Zr2InN in P63/mmc (face: (0 0 1), rich: N) was studied in DFT-r2SCAN, where its minimum surface energy among (001) terminations at the N-rich end of the chemical potential range equals 1.17 J m⁻² and its work function of the energetically preferred (001) termination in the nitrogen-rich limit equals 4.01 eV. InZr₆N₄ in Cmcm, No. 63 (face: (0 0 1), rich: N) was studied in DFT (LDA), where its minimum surface energy among (001) terminations at the N-rich end of the chemical potential range equals 1.52 J m⁻² and its work function of the energetically preferred (001) termination in the nitrogen-rich limit equals 4.32 eV.